Computed values

## BaAu$_{3}$In$_{3}$ (Pmmn, orthorhombic)
DFT (r2SCAN) results
bulk modulus: 68 GPa

## Ca$_{4}$GeN$_{4}$ (P2$_{1}$/c, monoclinic), O$_\text{i}$
r²SCAN, against HSE06's band edges results
defect's acceptor level, above the valence-band top: 1.24 eV
defect's deepest level, from the nearer band edge: 1.21 eV

## Na$_{2}$ZrGeO$_{5}$ (P2$_{1}$/c, monoclinic)
hybrid DFT (HSE06) results
calculated least direct gap: 5.22 eV
calculated band gap with spin-orbit coupling: 5.22 eV

## PrIrBr (P-3m1, trigonal), (0001) surface
r²SCAN+rVV10 results
surface energy: 0.11 J/m²

## Au$_{3}$AsS$_{4}$ (I-42m, tetragonal)
DFT (r2SCAN) results
volume: 22.1 Å³ per atom

## CrTi2O6 (C2/m)
a search for hops corrected in HSE06 (with a learned potential, which alone relaxed some or all structures) results
migration barrier for interstitial H along the easiest path, by HSE06: 0.885 eV

## BaPd$_{2}$P$_{4}$ (I4/mmm, tetragonal), compare: mixture
DFT (LDA) results
volume in LDA: 19.00 Å³ per atom
formation energy in LDA: -0.761 eV per atom

## TaRhSi (Pnma, orthorhombic), (013) surface
DFT (r2SCAN) results
work function: 4.43 eV

## Mg$_{7}$TeBr$_{12}$ (R-3, rhombohedral)
the study of doping limits (r²SCAN+rVV10, against HSE06's band edges) results
n-type doping limit below the conduction-band bottom: 0.652 eV
p-type doping limit above the valence-band top: 1.72 eV

## Tl$_{16}$Hg$_{7}$TaTe$_{16}$ (P1, triclinic)
r²SCAN+rVV10 results
density: 8.58 g/cm³
energy above competing phases: 56 meV/atom
cohesive energy: 2.52 eV/atom
states at Fermi level: 0.00 per eV per atom

## γ-lithium aluminate
DD-r²SCANH results
calculated band gap: 8.88 eV

## ordered W$_{0.5}$Mo$_{0.5}$O$_{3}$ (Amm2, orthorhombic), Nb$_\text{W}$
r²SCAN, against HSE06's band edges results
defect's donor level, below the conduction-band bottom: 1.63 eV
defect's acceptor level, above the valence-band top: 1.10 eV
defect's deepest level, from the nearer band edge: 1.10 eV

## YNiBN (P4/nmm, tetragonal)
r²SCAN+rVV10 results
shear modulus: 116 GPa
Young's modulus: 290 GPa

## Er$_{5}$P$_{4}$S (I4/m, tetragonal)
DFT (r2SCAN) results
density: 7.61 g/cm³
energy above competing phases: -1 meV/atom
states at Fermi level: 0.17 per eV per atom

## Ni$_{5}$Pd$_{3}$ (P4/mmm, tetragonal)
DFT (r2SCAN) results
density: 10.36 g/cm³
energy above competing phases: 48 meV/atom
cohesive energy: 4.41 eV/atom
states at Fermi level: 1.10 per eV per atom

## Mg$_{2}$CdZnSe$_{4}$ (I-42m, tetragonal), (102) surface
DFT (r2SCAN) results
ionization potential: 6.24 eV

## InNb$_{2}$O$_{6}$ (C2/m, monoclinic)
DFT (r2SCAN) results
bulk modulus: 84 GPa

## Pb$_{2}$Lu$_{2}$O$_{7}$ (Fd-3m, cubic)
DFT (r2SCAN) results
formation energy: -2.25 eV per atom

## Co3Ni9P4 (P1)
DFT (r2SCAN) results
formation energy: -0.39 eV per atom

## CaSn$_{2}$O$_{3}$ (Pnma, orthorhombic), (010) surface
DFT (r2SCAN) results
ionization potential: 3.89 eV

## Sn7GeO16 (Immm)
DFT (r2SCAN) results
density: 6.84 g/cm³
energy above competing phases: 20 meV/atom
cohesive energy: 4.85 eV/atom

## Cs$_{2}$Cd$_{2}$Te$_{2}$S (C2/m, monoclinic)
r²SCAN+rVV10 results
formation energy: -1.01 eV per atom

## Li2BaSnS4 (I-42m), interstitial H
r²SCAN, against HSE06's band edges results
defect's donor level, below the conduction-band bottom: 1.33 eV
defect's deepest level, from the nearer band edge: 1.33 eV
defect's acceptor level, above the valence-band top: 2.25 eV
formation energy of interstitial H⁺ at the valence-band top: -0.12 eV

## Sn$_{7}$VO$_{16}$ (Immm, orthorhombic), (100) surface
DFT (r2SCAN) results
surface energy: 1.18 J/m²

## SrAg$_{4}$In$_{8}$ (I4/mmm, tetragonal), (310) surface
DFT (r2SCAN) results
work function: 3.91 eV

## Y3ZrN4 (C2/m)
DFT (r2SCAN) results
density: 6.21 g/cm³
energy above competing phases: 1 meV/atom
cohesive energy: 6.62 eV/atom
states at Fermi level: 0.16 per eV per atom

## potassium hexachlorotantalate(V) (R-3, rhombohedral)
r²SCAN+rVV10 results
formation energy: -1.86 eV per atom

## spinel cadmium ferrite, (210) surface
r²SCAN+U+rVV10 results
remark: may be polar
surface energy: 1.60 J/m²

## Ba6Ga5N (R-3c), (11-20) surface
DFT (r2SCAN) results
work function: 2.26 eV

## LuPt$_{2}$Cu$_{3}$ (P6/mmm, hexagonal), (30-31) surface
r²SCAN+rVV10 results
work function: 4.25 eV

## W2CoB2 (Immm)
DFT (r2SCAN) results
net magnetic moment: 0.00 μB per atom

## CdIn26P26Se (F-43m), no spin
DFT (r2SCAN) results
formation energy: -0.38 eV per atom